Relaxed structures from a DFT study of these cases:
- the reaction AlCl3* + CO(g) → AlCl3(CO)* at a top Al atom (originally bonded to 3 O) on bare amorphous Al2O3
- the reaction AlCl3(CO)* + 3 H* (on O) → Al vacancy holding 3 H + AlCl3(CO)(g) at a top Al atom (originally bonded to 3 O) on bare amorphous Al2O3
- the reaction Al* + 3 HCl(g) + CO(g) → Al vacancy holding 3 H + AlCl3(CO)(g) at a top Al atom (originally bonded to 3 O) on bare amorphous Al2O3
- a top Al atom (originally bonded to 3 O) carrying 3 Cl (the surface has 3 H on its O atoms) on bare amorphous Al2O3
- a top Al atom (originally bonded to 3 O) carrying 3 Cl and 1 CO (the surface has 3 H on its O atoms) on bare amorphous Al2O3

They can include metastable forms and reference structures, such as a clean host or a free molecule. Learned potentials proposed many of the starting structures, and made any amorphous part.

A slab (Al36Cl3H9O57), relaxed in r2SCAN+rVV10 with the first 52 atoms held:
105
Lattice="10.3634 0 0 -0.0736 10.699 0 0 0 30" pbc="T T F"
H 0.559 4.656 6
H 9.607 0.713 6.199
H 5.632 10.403 6.731
O 0.467 5.129 6.829
O 9.748 10.666 6.761
H 9.216 6.821 7.071
O 5.081 10.394 7.52
H 5.85 3.325 7.611
H 1.074 0.032 7.696
O 8.667 6.339 7.703
O 9.895 2.857 7.856
O 7.309 9.059 7.923
O 7.394 1.112 8.008
O 5.21 2.731 8.013
O 2.407 3.369 8.13
Al 9.449 4.684 8.081
Al 1.776 5.05 8.104
O 2.843 6.349 8.106
Al 8.641 10.293 8.097
O 1.708 0.529 8.281
Al 1.059 2.227 8.485
Al 5.694 1.061 8.626
O 7.882 4.029 8.639
O 9.609 8.793 8.656
Al 8.473 2.212 8.85
Al 5.698 9.097 8.78
Al 8.071 7.672 8.858
O 3.776 9.044 9.201
Al 3.864 3.176 9.336
O 0.419 4.942 9.326
O 9.387 0.712 9.424
Al 3.141 7.388 9.432
O 4.031 1.361 9.509
O 6.329 7.542 9.528
Al 2.936 10.63 9.5
O 5.972 10.427 9.972
Al 6.879 4.149 10.114
O 0.801 2.328 10.245
O 5.134 4.168 10.174
Al 10.305 8.272 10.16
O 1.593 7.613 10.329
O 9.011 7.104 10.36
O 7.605 2.534 10.503
O 2.728 4.054 10.619
Al 0.226 0.58 10.739
O 4.096 6.629 10.674
Al 0.954 4.024 10.781
O 1.936 10.629 10.955
O 7.274 5.504 11.122
Al 5.875 6.843 11.183
O 9.971 9.604 11.252
Al 4.009 4.947 11.604
Al 5.953 10.166 11.72
Al 8.956 6.013 11.789
H 4.603 2.681 11.938
O 10.088 4.533 11.938
Al 8.164 1.885 12.039
Al 1.862 7.183 12.05
O 9.832 1.3 12.207
O 6.267 8.403 12.182
O 0.121 7.318 12.488
O 7.247 0.461 12.617
O 4.298 3.337 12.58
O 5.239 5.812 12.614
O 4.439 10.609 12.593
O 2.439 5.641 12.713
Al 2.546 10.315 12.661
O 2.811 8.465 12.814
Al 10.02 8.981 12.887
O 7.759 3.076 13.245
O 2.295 1.363 13.45
O 8.573 5.725 13.538
O 0.911 10.041 13.49
Al 0.46 1.072 13.736
Al 9.694 4.257 13.718
O 8.534 9.055 13.818
Al 3.463 2.542 13.92
Al 6.923 8.373 13.855
O 0.028 2.715 14.297
Al 5.235 5.888 14.325
Al 4.895 0.012 14.388
Al 7.933 0.064 14.395
Al 6.496 2.816 14.489
Al 2.188 5.673 14.517
O 4.942 1.802 14.585
Al 3.025 8.254 14.586
O 6.322 9.839 14.691
O 0.555 5.104 14.813
O 6.581 6.958 14.79
O 3.045 3.985 14.903
O 3.763 6.622 14.888
O 9.552 0.545 14.958
O 6.147 4.497 15.002
Al 7.698 5.53 15.054
O 1.564 7.408 15.08
H 0.633 7.62 15.139
O 3.537 9.805 15.051
O 7.434 1.624 15.387
Al 9.126 2.223 15.511
O 8.746 4.099 15.549
H 2.987 3.865 15.864
Al 10.253 4.779 16.416
Cl 8.855 6.556 16.845
Cl 10.139 2.63 17.478
Cl 1.68 5.273 17.571

A slab (Al36Cl3H9O57), relaxed in r2SCAN+rVV10 with the first 52 atoms held:
105
Lattice="10.3634 0 0 -0.0736 10.699 0 0 0 30" pbc="T T F"
H 0.559 4.656 6
H 9.607 0.713 6.199
H 5.632 10.403 6.731
O 0.467 5.129 6.829
O 9.748 10.666 6.761
H 9.216 6.821 7.071
O 5.081 10.394 7.52
H 5.85 3.325 7.611
H 1.074 0.032 7.696
O 8.667 6.339 7.703
O 9.895 2.857 7.856
O 7.309 9.059 7.923
O 7.394 1.112 8.008
O 5.21 2.731 8.013
O 2.407 3.369 8.13
Al 9.449 4.684 8.081
Al 1.776 5.05 8.104
O 2.843 6.349 8.106
Al 8.641 10.293 8.097
O 1.708 0.529 8.281
Al 1.059 2.227 8.485
Al 5.694 1.061 8.626
O 7.882 4.029 8.639
O 9.609 8.793 8.656
Al 8.473 2.212 8.85
Al 5.698 9.097 8.78
Al 8.071 7.672 8.858
O 3.776 9.044 9.201
Al 3.864 3.176 9.336
O 0.419 4.942 9.326
O 9.387 0.712 9.424
Al 3.141 7.388 9.432
O 4.031 1.361 9.509
O 6.329 7.542 9.528
Al 2.936 10.63 9.5
O 5.972 10.427 9.972
Al 6.879 4.149 10.114
O 0.801 2.328 10.245
O 5.134 4.168 10.174
Al 10.305 8.272 10.16
O 1.593 7.613 10.329
O 9.011 7.104 10.36
O 7.605 2.534 10.503
O 2.728 4.054 10.619
Al 0.226 0.58 10.739
O 4.096 6.629 10.674
Al 0.954 4.024 10.781
O 1.936 10.629 10.955
O 7.274 5.504 11.122
Al 5.875 6.843 11.183
O 9.971 9.604 11.252
Al 4.009 4.947 11.604
Al 5.962 10.154 11.719
H 4.643 2.62 11.795
Al 8.965 6.054 11.791
O 10.018 4.52 11.899
Al 8.164 1.847 12.006
Al 1.829 7.173 12.055
O 9.842 1.343 12.202
O 6.301 8.404 12.181
O 4.408 3.261 12.475
O 0.09 7.316 12.489
O 7.253 0.469 12.622
O 2.36 5.593 12.645
O 5.189 5.816 12.646
O 4.445 10.554 12.585
Al 2.55 10.318 12.673
O 2.716 8.442 12.881
Al 10.038 8.997 12.912
O 7.823 3.084 13.233
O 2.345 1.386 13.423
O 8.561 5.738 13.54
O 0.901 10.113 13.468
Al 9.357 4.098 13.555
Al 0.523 1.171 13.706
Al 3.564 2.547 13.876
Al 6.919 8.397 13.876
O 8.55 9.085 13.852
O 0.092 2.879 14.259
Al 7.985 0.103 14.424
Al 2.375 5.34 14.416
Al 5.125 5.844 14.373
Al 4.843 10.69 14.381
O 5.036 1.762 14.533
Al 6.507 2.822 14.517
Al 2.887 8.286 14.675
O 6.366 9.877 14.718
O 3.289 3.969 14.765
O 6.475 6.974 14.759
O 9.627 0.645 14.932
O 3.583 6.632 14.878
O 6.196 4.508 14.997
O 3.549 9.811 15.041
Al 7.668 5.61 15.07
O 0.828 5.593 15.253
O 7.53 1.698 15.4
H 0.868 6.66 15.399
O 1.315 7.974 15.419
Al 9.231 2.301 15.547
O 8.845 4.205 15.541
H 0.75 8.703 15.687
Al 10.184 4.941 16.619
Cl 8.607 6.677 16.825
Cl 10.295 2.658 17.435
Cl 0.938 5.575 18.323

A slab (Al36CCl3H9O58), relaxed in r2SCAN+rVV10 with the first 52 atoms held:
107
Lattice="10.3634 0 0 -0.0736 10.699 0 0 0 30" pbc="T T F"
H 0.559 4.656 6
H 9.607 0.713 6.199
H 5.632 10.403 6.731
O 0.467 5.129 6.829
O 9.748 10.666 6.761
H 9.216 6.821 7.071
O 5.081 10.394 7.52
H 5.85 3.325 7.611
H 1.074 0.032 7.696
O 8.667 6.339 7.703
O 9.895 2.857 7.856
O 7.309 9.059 7.923
O 7.394 1.112 8.008
O 5.21 2.731 8.013
O 2.407 3.369 8.13
Al 9.449 4.684 8.081
Al 1.776 5.05 8.104
O 2.843 6.349 8.106
Al 8.641 10.293 8.097
O 1.708 0.529 8.281
Al 1.059 2.227 8.485
Al 5.694 1.061 8.626
O 7.882 4.029 8.639
O 9.609 8.793 8.656
Al 8.473 2.212 8.85
Al 5.698 9.097 8.78
Al 8.071 7.672 8.858
O 3.776 9.044 9.201
Al 3.864 3.176 9.336
O 0.419 4.942 9.326
O 9.387 0.712 9.424
Al 3.141 7.388 9.432
O 4.031 1.361 9.509
O 6.329 7.542 9.528
Al 2.936 10.63 9.5
O 5.972 10.427 9.972
Al 6.879 4.149 10.114
O 0.801 2.328 10.245
O 5.134 4.168 10.174
Al 10.305 8.272 10.16
O 1.593 7.613 10.329
O 9.011 7.104 10.36
O 7.605 2.534 10.503
O 2.728 4.054 10.619
Al 0.226 0.58 10.739
O 4.096 6.629 10.674
Al 0.954 4.024 10.781
O 1.936 10.629 10.955
O 7.274 5.504 11.122
Al 5.875 6.843 11.183
O 9.971 9.604 11.252
Al 4.009 4.947 11.604
Al 5.943 10.166 11.72
Al 8.952 6.013 11.785
O 10.13 4.573 11.943
H 4.663 2.706 11.981
Al 8.132 1.891 12.053
Al 1.855 7.186 12.06
O 9.808 1.308 12.189
O 6.256 8.404 12.184
O 0.112 7.323 12.499
O 7.24 0.443 12.616
O 4.289 3.349 12.597
O 5.239 5.81 12.612
O 4.429 10.617 12.6
O 2.431 5.648 12.743
Al 2.536 10.326 12.664
O 2.805 8.473 12.816
Al 10.015 8.992 12.893
O 7.626 3.053 13.233
O 2.271 1.388 13.445
O 8.612 5.679 13.549
O 0.903 10.061 13.485
Al 0.438 1.097 13.709
Al 9.848 4.359 13.73
O 8.529 9.07 13.818
Al 3.449 2.549 13.927
Al 6.921 8.39 13.855
O 10.339 2.758 14.232
Al 5.251 5.886 14.323
Al 4.888 0.017 14.394
Al 7.922 0.084 14.394
Al 6.458 2.815 14.522
O 4.915 1.801 14.612
Al 2.221 5.691 14.557
Al 3.035 8.265 14.585
O 6.316 9.849 14.704
O 6.601 6.951 14.756
O 9.537 0.585 14.919
O 3.058 3.991 14.925
O 0.605 5.102 14.928
O 3.789 6.639 14.896
O 6.154 4.509 15.037
Al 7.722 5.526 15.057
O 1.581 7.42 15.085
O 3.529 9.816 15.06
H 0.65 7.615 15.204
O 7.432 1.649 15.423
Al 9.127 2.266 15.495
O 8.753 4.137 15.714
H 2.967 3.845 15.879
Al 10.242 4.842 16.551
Cl 8.973 6.856 16.571
Cl 0.108 2.425 17.29
Cl 1.736 5.346 17.641
C 9.323 4.725 18.537
O 8.919 4.686 19.585

A slab (Al36CCl3H9O58), relaxed in r2SCAN+rVV10 with the first 52 atoms held:
107
Lattice="10.3634 0 0 -0.0736 10.699 0 0 0 30" pbc="T T F"
H 0.559 4.656 6
H 9.607 0.713 6.199
H 5.632 10.403 6.731
O 0.467 5.129 6.829
O 9.748 10.666 6.761
H 9.216 6.821 7.071
O 5.081 10.394 7.52
H 5.85 3.325 7.611
H 1.074 0.032 7.696
O 8.667 6.339 7.703
O 9.895 2.857 7.856
O 7.309 9.059 7.923
O 7.394 1.112 8.008
O 5.21 2.731 8.013
O 2.407 3.369 8.13
Al 9.449 4.684 8.081
Al 1.776 5.05 8.104
O 2.843 6.349 8.106
Al 8.641 10.293 8.097
O 1.708 0.529 8.281
Al 1.059 2.227 8.485
Al 5.694 1.061 8.626
O 7.882 4.029 8.639
O 9.609 8.793 8.656
Al 8.473 2.212 8.85
Al 5.698 9.097 8.78
Al 8.071 7.672 8.858
O 3.776 9.044 9.201
Al 3.864 3.176 9.336
O 0.419 4.942 9.326
O 9.387 0.712 9.424
Al 3.141 7.388 9.432
O 4.031 1.361 9.509
O 6.329 7.542 9.528
Al 2.936 10.63 9.5
O 5.972 10.427 9.972
Al 6.879 4.149 10.114
O 0.801 2.328 10.245
O 5.134 4.168 10.174
Al 10.305 8.272 10.16
O 1.593 7.613 10.329
O 9.011 7.104 10.36
O 7.605 2.534 10.503
O 2.728 4.054 10.619
Al 0.226 0.58 10.739
O 4.096 6.629 10.674
Al 0.954 4.024 10.781
O 1.936 10.629 10.955
O 7.274 5.504 11.122
Al 5.875 6.843 11.183
O 9.971 9.604 11.252
Al 4.009 4.947 11.604
Al 5.943 10.166 11.72
Al 8.951 6.012 11.785
O 10.132 4.574 11.944
H 4.665 2.708 11.983
Al 8.13 1.891 12.053
Al 1.855 7.187 12.06
O 9.807 1.309 12.188
O 6.256 8.405 12.184
O 0.113 7.324 12.5
O 7.24 0.442 12.616
O 4.288 3.35 12.598
O 5.239 5.81 12.612
O 4.429 10.618 12.6
O 2.431 5.649 12.744
Al 2.536 10.326 12.664
O 2.805 8.474 12.816
Al 10.015 8.993 12.893
O 7.618 3.053 13.23
O 2.27 1.39 13.445
O 8.613 5.678 13.549
O 0.903 10.063 13.484
Al 0.436 1.099 13.708
Al 9.852 4.363 13.731
O 8.529 9.071 13.818
Al 3.449 2.55 13.928
Al 6.921 8.391 13.855
O 10.337 2.76 14.231
Al 5.252 5.887 14.322
Al 4.888 0.018 14.394
Al 7.922 0.086 14.394
Al 6.456 2.816 14.522
O 4.914 1.802 14.613
Al 2.222 5.693 14.559
Al 3.036 8.266 14.585
O 6.316 9.85 14.705
O 6.602 6.952 14.756
O 9.537 0.586 14.919
O 3.058 3.993 14.926
O 0.607 5.104 14.93
O 3.79 6.64 14.896
O 6.155 4.51 15.038
Al 7.722 5.526 15.057
O 1.582 7.422 15.087
O 3.529 9.817 15.059
H 0.651 7.618 15.204
O 7.432 1.651 15.421
Al 9.127 2.268 15.496
O 8.754 4.138 15.716
H 2.968 3.846 15.881
Al 10.242 4.845 16.552
Cl 8.974 6.858 16.571
Cl 0.107 2.423 17.29
Cl 1.736 5.346 17.643
C 9.324 4.726 18.538
O 8.921 4.689 19.586

A slab (Al36CCl3H9O58), relaxed in r2SCAN+rVV10 with the first 52 atoms held:
107
Lattice="10.3634 0 0 -0.0736 10.699 0 0 0 30" pbc="T T F"
H 0.559 4.656 6
H 9.607 0.713 6.199
H 5.632 10.403 6.731
O 0.467 5.129 6.829
O 9.748 10.666 6.761
H 9.216 6.821 7.071
O 5.081 10.394 7.52
H 5.85 3.325 7.611
H 1.074 0.032 7.696
O 8.667 6.339 7.703
O 9.895 2.857 7.856
O 7.309 9.059 7.923
O 7.394 1.112 8.008
O 5.21 2.731 8.013
O 2.407 3.369 8.13
Al 9.449 4.684 8.081
Al 1.776 5.05 8.104
O 2.843 6.349 8.106
Al 8.641 10.293 8.097
O 1.708 0.529 8.281
Al 1.059 2.227 8.485
Al 5.694 1.061 8.626
O 7.882 4.029 8.639
O 9.609 8.793 8.656
Al 8.473 2.212 8.85
Al 5.698 9.097 8.78
Al 8.071 7.672 8.858
O 3.776 9.044 9.201
Al 3.864 3.176 9.336
O 0.419 4.942 9.326
O 9.387 0.712 9.424
Al 3.141 7.388 9.432
O 4.031 1.361 9.509
O 6.329 7.542 9.528
Al 2.936 10.63 9.5
O 5.972 10.427 9.972
Al 6.879 4.149 10.114
O 0.801 2.328 10.245
O 5.134 4.168 10.174
Al 10.305 8.272 10.16
O 1.593 7.613 10.329
O 9.011 7.104 10.36
O 7.605 2.534 10.503
O 2.728 4.054 10.619
Al 0.226 0.58 10.739
O 4.096 6.629 10.674
Al 0.954 4.024 10.781
O 1.936 10.629 10.955
O 7.274 5.504 11.122
Al 5.875 6.843 11.183
O 9.971 9.604 11.252
Al 4.009 4.947 11.604
Al 5.981 10.161 11.722
H 4.639 2.58 11.751
Al 8.94 6.023 11.775
O 10.11 4.588 11.951
Al 1.834 7.194 12.047
Al 8.166 1.911 12.056
O 9.84 1.324 12.197
O 6.288 8.4 12.185
O 4.409 3.223 12.429
O 0.12 7.347 12.516
O 7.263 0.47 12.63
O 2.389 5.624 12.611
O 4.448 10.568 12.589
O 5.177 5.796 12.662
Al 2.555 10.351 12.668
O 2.727 8.464 12.891
Al 10.014 9.009 12.906
O 7.771 3.076 13.285
O 2.349 1.413 13.451
O 8.573 5.78 13.529
O 0.909 10.101 13.498
Al 0.507 1.17 13.695
Al 9.784 4.416 13.758
Al 3.593 2.586 13.86
Al 6.892 8.356 13.89
O 8.528 9.07 13.85
O 0.084 2.842 14.225
Al 4.935 0.019 14.377
Al 7.972 0.092 14.417
Al 2.324 5.382 14.371
Al 5.013 5.701 14.398
Al 6.528 2.807 14.529
O 5.023 1.78 14.564
O 3.483 4.14 14.637
Al 2.985 8.318 14.64
O 6.386 6.923 14.747
O 6.355 9.86 14.723
O 9.613 0.638 14.925
O 0.671 5.287 14.898
O 3.508 6.662 14.922
Al 7.615 5.587 14.991
O 6.185 4.473 15.057
O 3.575 9.843 15.069
O 7.52 1.677 15.458
Al 9.205 2.335 15.463
O 8.821 4.237 15.584
O 1.378 8.24 15.578
H 0.85 9.053 15.621
H 1.238 7.654 16.359
Al 10.207 5.032 16.5
Cl 8.77 6.941 16.519
Cl 0.244 2.691 17.236
Cl 1.421 5.992 17.721
C 9.121 4.815 18.424
O 8.617 4.739 19.425
